Simulation summary

Crystal & Space group & Functional & Remark & Result \\
\hline
NbVWMo$_{2}$ intermetallic & P2$_{1}$/m, #11 & DFT-r2SCAN & metallic, and in good metals electrons carry most of the heat & ratio of bulk modulus to shear modulus 2.70; longitudinal wave speed c$_{L}$ 5.76 km s⁻¹; v$_{t}$ 2.87 km s⁻¹; Debye velocity 3.22 km s⁻¹; T$_{Debye}$ 384 K; minimum lattice thermal conductivity 1.0 W m⁻¹ K⁻¹ \\
NaMgInCl$_{6}$ (sodium magnesium indium chloride) & P$\bar{3}$1c, #163 & r²SCAN+rVV10 & - & formation energy from the elements -1.9 eV per atom \\
HfPd$_{3}$Al$_{2}$ intermetallic & P$\bar{3}$m1, #164 & DFT-r2SCAN & - & resistivity–mean free path product along the worst axis 19.3 ×10⁻¹⁶ Ω m² \\
Co$_{2}$MnIn intermetallic & P4/mmm, #123 & DFT-r2SCAN & - & resistivity–mean free path product along the worst axis 71.7 ×10⁻¹⁶ Ω m² \\